Calculated properties

formula, space group, system, theory, result
Sc2SbBi, P63/mmc, at 2 GPa, PBEsol, lowest q = 0 optical phonon frequency ν_opt (minus sign if imaginary) 60.67 cm-1
TiRhP, F-43m, -, vdW-DF, lowest q = 0 optical phonon frequency ν_opt (minus sign if imaginary) 248.1 cm-1
AgHg2AlTe4, I-42m, at 3 GPa, PBEsol, lowest q = 0 optical phonon frequency ν_opt (minus sign if imaginary) 13.45 cm-1
In7N3As3Sb, Imm2, -, r2SCAN, lowest q = 0 optical phonon frequency ν_opt (minus sign if imaginary) 27.20 cm-1
LaYFe2Ge2Si4, Amm2, on the lattice of LaYRu2Ge2Si4, SevenNet-l3i5 (machine-learned potential), lowest q = 0 optical phonon frequency ν_opt (minus sign if imaginary) 64.47 cm-1
TiGeTe, P4/nmm, -, MACE-MPA-0 (machine-learned potential), lowest q = 0 optical phonon frequency ν_opt (minus sign if imaginary) 103.4 cm-1
Mg3Hf3NiPd5, Cmm2, at 8 GPa, PBEsol, lowest q = 0 optical phonon frequency ν_opt (minus sign if imaginary) 63.36 cm-1
BaPbS2, Pm, on the lattice of BaSnS2, r2SCAN, lowest q = 0 optical phonon frequency ν_opt (minus sign if imaginary) 52.34 cm-1
KAg2AsCl6, R-3, -, PBEsol, lowest q = 0 optical phonon frequency ν_opt (minus sign if imaginary) 28.14 cm-1; average high-frequency dielectric constant 3.589; directionally averaged long-wavelength refractive index 1.894; refractive index difference n_e − n_o -0.361
KSmSe2, R-3m, at 1 GPa, PBEsol, lowest q = 0 optical phonon frequency ν_opt (minus sign if imaginary) 102.6 cm-1
YWB4, P6/mmm, -, PBEsol, lowest q = 0 optical phonon frequency ν_opt (minus sign if imaginary) 153.1 cm-1
MgLaCuAu, R3m, -, PET-MAD-S 1.6 (machine-learned potential), lowest q = 0 optical phonon frequency ν_opt (minus sign if imaginary) 84.73 cm-1